DFT results

compound, case, functional, remark, result
uncovered (0001) face of ruthenium, "surface Ru atom (bonded to H and 9 Ru; level with the adsorbate-free surface's top heavy atom; one of 4 alike) beside reacted Si2H6 (split into H2Si2 (on Ru) and 4 × H (on Ru)), coverage 0.99 per nm²", r2SCAN ΔSCF on r2SCAN+rVV10 geometries, "its lab check passed, but had no case like this; other products may be lower", "binding energy of the Ru 3d5/2 photoemission line (zero at the Fermi level, calibrated using one measured line) 279.69 eV; XPS chemical shift of Ru 3d5/2 from the substrate component -0.30 eV; initial-state Ru 3d5/2 chemical shift referenced to the substrate signal -0.24 eV; screening component of the substrate-referenced ruthenium 3d5/2 binding-energy shift -0.06 eV"
bare (110) face of RuAl, "surface Ru atom (bonded to 6 Al and 4 Ru, and to In of the adsorbate; level with the adsorbate-free surface's top heavy atom; one of 2 alike) beside reacted InMe3 (split into CH3In (on Al and Ru) and 2 × CH3 (on Al and Ru)), coverage 1.00 per nm²", r2SCAN ΔSCF on r2SCAN+rVV10 geometries, "its lab check passed, but had no case like this; its calibration, in a metal, may not carry over; other products may be lower", "binding energy of the Ru 3d5/2 photoemission line (zero at the Fermi level, calibrated using one measured line) 278.64 eV"